Computed values

reaction Ru(cymene)(tmm)* + O* → Ru(CH2C(CH)CH2)(cymene)* + OH* on Ru(0001), cymene: p-cymene, tmm: trimethylenemethane / RPBE//rev-vdW-DF2 / ΔE‡ from the separately adsorbed reactants: 0.49 eV
the reaction Mo(OH)* + H* → Mo* + H2O* on Mo(321) / RPBE//rev-vdW-DF2 (remark: the saddle is only one stage's, and another may be higher; DFT didn't follow the whole path) / ΔE‡ from the separately adsorbed reactants: 1.88 eV
reaction CCHCHCCCHO* + O* → CCHCHCCCO* + OH* on the Ir(211) surface / RPBE//rev-vdW-DF2 / ΔE‡ from the separately adsorbed reactants: 1.74 eV
reaction CCHCHCCHO* + O* → CCHCHCCO* + OH* on the Rh(211) surface / RPBE//rev-vdW-DF2 / ΔE‡ from the separately adsorbed reactants: 1.69 eV
the reaction TiCpCl3* + AlH(CH3)2* → TiCpCl2* + AlH(CH3)2Cl* on Al-terminated Al3Ti(110) / optB88-vdW//rev-vdW-DF2 (remark: the same calculation in rev-vdW-DF2 missed its lab check) / ΔE‡ from the separately adsorbed reactants: 0.15 eV
reaction CH₃CH(CH₃)NC* + O* → CH₃CH(CH₂)NC* + OH* on the Ni(111) surface / r2SCAN+rVV10//rev-vdW-DF2 (remark: the same calculation in rev-vdW-DF2 missed its lab check) / ΔE‡ from the separately adsorbed reactants: 1.40 eV
reaction H2* + F* → HF* + H* on Mo/Si-terminated tetragonal MoSi2(110) / r2SCAN+rVV10//rev-vdW-DF2 (remark: the same calculation in rev-vdW-DF2 missed its lab check) / ΔE‡ from the separately adsorbed reactants: 1.21 eV